formula	space group	system	theory	result
LaScO3 (lanthanum scandium oxide)	C2/m, #12	-1.5% biaxial strain in the (100) plane	DFT-r2SCAN	d_max from Sc to its first coordination shell 2.227 Å; lattice strain Δd/d_0 of the (100) planes 1.425 %
ordered Sc0.5Ga0.5N	C2/m, #12	+2% biaxial strain in the (001) plane	DFT-PBE	d_max from Sc to its first coordination shell 2.269 Å; lattice strain Δd/d_0 of the (001) planes -1.627 %
LuScSi2O7	C2	+3.6% biaxial strain in the (100) plane	DFT-PBEsol	d_max from Sc to its first coordination shell 2.162 Å; lattice strain Δd/d_0 of the (100) planes -3.043 %
La3Sc2N5	C2/m, #12	at 6 GPa	DFT-PBEsol	d_max from Sc to its first coordination shell 2.564 Å; relative volume change -4.047 %